DFT results

According to r2SCAN, rhombohedral Ca4Lu2O7 (space group R-3m) has a shear modulus of elasticity of 68 GPa and a Young modulus of 174 GPa. According to r2SCAN, the (101) facet of anatase-type O2Sn has a surface energy of 1.03 J/m². According to HSEsol, rhombohedral MgO2Zn (space group R-3m) has a calculated energy band gap of 4.59 eV. In experiments on Mg0.5Zn0.5O (alloy), the band gap is 4.5 eV (film). According to r2SCAN, Hf2GeSeS4 (space group R-3m) has a calculated energy band gap of 0.00 eV.